Simulation summary

1. Bi2SrBaO5 in Pnma, orthorhombic: HSE06 (remark: doubtful: it includes the strain energy of another functional's geometry) energy of mixing from Sr2Bi2O5 and Ba2Bi2O5 in the Pnma structure 0.416 meV/atom